1. NiSi2 (Fm-3m), In substituting for Ni, 1 in 16: BEEF-vdW substitution energy 4.58 eV
2. Ba2InGaO5 (Ima2), Zn substituting for Ga, 1 in 4: vdW-DF2 (remark: doubtful: it includes the strain energy of another functional's geometry) substitution energy 2.25 eV